DFT results

α-alumina in R-3c, No. 167, complex formed by substitutional F on the O site and substitutional N on the O site (F_O–N_O), charge -1, spin 1/2, about C1 symmetry, nucleus: O with 4 Al at 1.86 to 1.90 Å, 1.87 Å from the atom with the most spin; r²SCAN on HSE06 geometries (remark: this charge is never the stable one); net spin on the atom (in its Voronoi cell) 0.059 electrons
C in Fd-3m, Sn on C's site next to a vacancy of C, charge -1, spin 1/2, about C2h symmetry, nucleus: Sn with 6 C at 2.08 to 2.09 Å, part of the defect, 2.09 Å from the atom with the most spin; DFT-HSE06; net spin on the atom (in its Voronoi cell) 0.001 electrons; net s spin on the atom (in its PAW sphere) -0.019 electrons; net p spin on the atom (in its PAW sphere) -0.044 electrons; net d spin on the atom (in its PAW sphere) 0.120 electrons; net f spin on the atom (in its PAW sphere) 0.005 electrons
3C-gallium phosphide, substitutional Ti on the Ga site (Ti_Ga), charge 0, spin 1/2, about D2 symmetry, nucleus: Ti with 4 P at 2.42 to 2.43 Å, part of the defect and with the most spin; DFT-HSE06; net spin on the atom (in its Voronoi cell) 0.942 electrons; net s spin on the atom (in its PAW sphere) 0.009 electrons; net p spin on the atom (in its PAW sphere) 0.005 electrons; net d spin on the atom (in its PAW sphere) 0.818 electrons
4H-SiC in P63mc, vanadium (V, which isn't a vacancy) on Si's site next to interstitial F, 4H polytype, charge -2, spin 1, on the hexagonal site of Si, about Cs symmetry, nucleus: Si with 4 C at 1.82 to 1.90 Å, 3.11 Å from the atom with the most spin, mean of 2 alike; PBEsol on HSE06 geometries; net spin on the atom (in its Voronoi cell) 0.008 electrons